| Compound | Symmetry | measured | Method | Remark | Enthalpy of formation [eV per atom] |
|---|---|---|---|---|---|
| hafnium oxide | P42/nmc, No. 137 | HfO2 (monoclinic, P21/c): formation enthalpy = -1144.7 kJ/mol (298 K) | PBE+rVV10L | doubtful: it includes the strain energy of another functional's geometry | -3.58 |
| Sc2Al2SiO8 | C2/m, No. 12 | - | SevenNet-0 (machine-learned potential) | - | -3.02 |
| galena (lead sulfide) | - | formation enthalpy = -100.4 kJ/mol (298 K) | r²SCAN | doubtful: it includes the strain energy of another functional's geometry | -0.70 |
| Na3AsS2Se2 | P21 | - | GGA-PBEsol | - | -0.73 |
| Sn3PbSe4 | Pm-3m, No. 221 | - | r²SCAN | - | -0.47 |
| Ca6As3BrCl2 | P31m, No. 157 | - | LDA | doubtful: it includes the strain energy of another functional's geometry | -1.71 |
| W3Ag2 | Fmmm, No. 69 | - | AM05 | doubtful: it includes the strain energy of another functional's geometry | 0.28 |
| BN | P-6m2 | BN (hexagonal, P63/mmc): formation enthalpy = -59.97 kcal/mol (298 K, fluorine combustion calorimetry) | revPBE | doubtful: it includes the strain energy of another functional's geometry | -1.13 |
| Al12Sb3PAs8 | Cm, No. 8 | - | r²SCAN | doubtful: it includes the strain energy of another functional's geometry | -0.52 |
| GaAlSiO5 | Pc, No. 7 | - | GGA-PBEsol | doubtful: it includes the strain energy of another functional's geometry | -2.58 |
| GeSi4C | P3m1 | - | PET-OMat-S (machine-learned potential) | - | 0.29 |
| Hf6FeSb2 | P-62m, No. 189 | - | MACE-MPA-0 (machine-learned potential) | - | -0.45 |
| ordered SnSe0.875S0.125 | Cm, No. 8 | - | rev-vdW-DF2 | - | -0.49 |
| ZrTi2SnS8 | P2, No. 3 | - | PET-OMat-S (machine-learned potential) | doubtful: it includes the strain energy of another functional's geometry | -1.06 |
| Fe3Ni2 | C2/m | - | MACE-MPA-0 (machine-learned potential) | - | 0.01 |
| MnZn | Pm-3m | - | SevenNet-0 (machine-learned potential) | - | 0.06 |